Computed values

Crystal; System; Functional; Remark; Result
Ru(0001) with 1 ML of H in fcc sites; "surface Ru atom (bonded to 2 H and 9 Ru, and to Sn of the adsorbate; 0.1 Å above the adsorbate-free surface's top heavy atom) beside reacted Sn(NMe2)4 (split into C6H18N3Sn (on Ru) and C2H7N (with H from the slab, with no bond to the surface)), areal coverage of 0.99 per square nanometer"; r2SCAN+rVV10; other products may be lower; "d_min(Ru–H) 1.80 Å; longest Ru–H bond length 1.82 Å; smallest bonded Ru–Ru distance 2.64 Å; longest Ru–Ru bond 2.77 Å; length of the Ru-Sn bond to the adsorbed species 2.73 Å"
gas-phase ion-pair formation e⁻ + BMe3(NCMe) → BMe2(NCMe)⁺ + CH3⁻ + e⁻; NCMe: acetonitrile; B2GP-PLYP-D3(BJ)//ωB97X-D3(BJ); not checked against measurements; thermochemical reaction threshold ΔE(0 K) 8.33 eV